[rev-vdW-DF2] CuAg3N4C4O4 (P-1) (remark: doubtful: the cell and its end members may not have kept one structure): alloy formation enthalpy from the Cmcm parent compounds AgNCO and CuNCO = -1.948 meV/atom